Simulation summary

ωB97X-D3(BJ) gives gaseous Sn(SiH3)3⁺ (singlet, cation of: tris(silyl)tin) a Sn-Si distance (center to ligand) of 2.555 Å and a Si-Sn-Si angle of 120 degrees. PBE0-D3(BJ) predicts that gaseous Sn(SiMe3)Cl3 has a Sn-Si distance (centre to ligand) of 2.589 Å, a Sn-Cl distance (centre to ligand) of 2.334 Å, an intrinsic atomic orbital charge on the central Sn of 0.97 e and a Bader charge on the central Sn of 1.37 e.